When a C atom (in C14H17Ru; bonded to H, 2 C and Ru, and to 2 Ru of the surface) of the adsorbed product of the step Ru(EtCp)2 → C14H17Ru* + H* (Ru(EtCp)2 dissociates at a C-H bond of an ethyl's CH3) on Ru(0001) (clean surface) (coverage 0.99 per nm²) is calculated with r²SCAN+rVV10 (remark: the product may have lower forms), the d_C-H is 1.09 Å, the length of the C–C bond is 1.46 Å, the d_C-Ru is 2.21 Å, the shortest C(adsorbate)–Ru(surface) bond length is 2.61 Å, the largest C(adsorbate)–Ru(surface) bond distance is 2.62 Å and the vertical distance above the highest heavy atom of the adsorbate-free surface is 2.2 Å.
When a C atom (bonded to 3 H and N; one of 2 alike) of intact adsorbed 1,3-dimethylimidazol-2-ylidene on Mo(110) (clean surface) (coverage 0.89 per nm²) is calculated with r²SCAN+rVV10, the d_C-H is 1.09 Å, the d_C-N is 1.46 Å and the vertical distance above the highest heavy atom of the adsorbate-free surface is 3.2 Å.
When a C atom (bonded to 3 H and Si; one of 3 alike) of intact adsorbed SiMe3(NMe2) on fluorine-passivated Si(100)-2×1 surface with a single F on every dimer atom (coverage 0.85 per nm²) is calculated with r²SCAN+rVV10, the d_C-H is 1.09 Å, the d_C-Si is 1.86 Å and the vertical distance above the highest heavy atom of the adsorbate-free surface is 1.5 Å.
We ran r²SCAN+rVV10 on a C atom (bonded to 3 H and C; the higher in binding energy of 2 such) of intact adsorbed iPrOH on a-HfO2 with OH coverage of 6.7 nm⁻² (coverage 0.84 per nm²) (remark: one small patch, and a learned potential made the glass) and found that its d_C-H is 1.09 Å, its length of the C–C bond is 1.51 Å and its vertical distance above the highest heavy atom of the adsorbate-free surface is -0.3 Å.
When a C atom (in C10H11HfO; bonded to H, 2 C and Hf; one of 10 alike) of the adsorbed product of the step O-Hf(C5H5)2Cl* + H2O → O-Hf(C5H5)2(OH)* + HCl (earlier: HfCp2Cl2 binds at O-H and loses Cl as HCl) on α-cristobalite SiO2(101) with 4.9 single silanols per nm² (coverage 0.61 per nm²) is calculated with r²SCAN+rVV10 (remark: the product may have lower forms), the d_C-H is 1.08 Å, the d_min(C–C) is 1.41 Å, the largest bonded C–C distance is 1.42 Å, the d_C-Hf is 2.52 Å and the vertical distance above the highest heavy atom of the adsorbate-free surface is 1.6 Å.
When a C atom (bonded to H and 2 C; one of 5 alike) of intact adsorbed MgCp2 on clean Si-Co-Si trilayer-terminated CoSi2(111) (coverage 0.91 per nm²) is calculated with r²SCAN+rVV10 (remark: partly dissociated, with a bond stretched by over 18%), the d_C-H is 1.08 Å, the d_min(C–C) is 1.38 Å, the largest bonded C–C distance is 1.45 Å and the vertical distance above the highest heavy atom of the adsorbate-free surface is 2.8 Å.
We ran r²SCAN+rVV10 on a C atom (bonded to 3 H and Si; one of 3 alike) of intact adsorbed SiMe3Cl on amorphous Al2O3 with 7.2 F per nm² (coverage 0.90 per nm²) (remark: one small patch, and a learned potential made the glass; the surface is metastable, as it has a lower form) and found that its d_C-H is 1.09 Å, its d_C-Si is 1.84 Å and its vertical distance above the highest heavy atom of the adsorbate-free surface is 0.9 Å.
When a C atom (bonded to H, O and 2 C) of gaseous 1-dimethylamino-2-propanol (Hdmap) (isolated molecule) is calculated with r²SCAN+rVV10, the d_C-H is 1.10 Å, the d_C-O is 1.42 Å, the d_min(C–C) is 1.51 Å and the largest bonded C–C distance is 1.52 Å.
When a C atom (in CH3In; bonded to 3 H and In) of reacted InMe3 (split into CH3In (on Co) and 2 × CH3 (on Co)) on Co(0001) (clean surface) (coverage 1.19 per nm²) is calculated with r²SCAN+rVV10 (remark: other products may be lower), the d_C-H is 1.09 Å, the d_C-In is 2.15 Å and the vertical distance above the highest heavy atom of the adsorbate-free surface is 4.3 Å.
We ran r²SCAN+rVV10 on a C atom (bonded to 3 H and C; one of 2 alike) of intact adsorbed iPrOH on hydroxylated monoclinic ZrO2(-111) surface (4.5 bridging OH/nm²) (coverage 0.75 per nm²) (remark: a bond of the surface opens) and found that its d_C-H is 1.09 Å, its length of the C–C bond is 1.52 Å and its vertical distance above the highest heavy atom of the adsorbate-free surface is 2.1 Å.
When a C atom (bonded to 3 H and N; one of 2 alike) of intact adsorbed HNMe2 on Ir(111) (clean surface) (coverage 0.98 per nm²) is calculated with r²SCAN+rVV10, the d_C-H is 1.09 Å, the d_C-N is 1.48 Å and the vertical distance above the highest heavy atom of the adsorbate-free surface is 3.0 Å.
When a C atom (bonded to 3 H and C) of intact adsorbed Pt(MeCp)Me3 on bare NiSi(010), in the setting Pnma, whose b is the shortest axis (coverage 0.89 per nm²) is calculated with r²SCAN+rVV10 (remark: the thin slab distorts; the surface is metastable, as it has a lower form; partly dissociated, with a bond stretched by over 18%; at best metastable, as a reacted form is lower), the d_C-H is 1.09 Å, the length of the C–C bond is 1.49 Å and the vertical distance above the highest heavy atom of the adsorbate-free surface is 4.0 Å.